First-principles data

Crystal, Case, Method, Remark, Initial-state oxygen 1s core-electron binding energy minus its mean value in the film without defects [eV], "O 1s binding energy shift in the initial-state approximation, relative to the same atom without the defect [eV]"
reduced-density amorphous InGaZnO4 (ρ = 5.24 g cm⁻³), "O atom (bonded to 3 In and 1 Ga; 2.83 Å from the defect) at interstitial H (charge +1; as a hydroxyl; nearest metals Zn at 2.5 Å, Zn at 2.5 Å, In at 2.8 Å, In at 2.8 Å and Ga at 2.9 Å)", DFT (r2SCAN), "not checked against measurements; a learned potential made the glass; includes a lasting rearrangement of the glass; without the cell's charged background, about 0.2 eV higher per unit of positive charge; with the core hole its sign may differ", 0.60, 0.25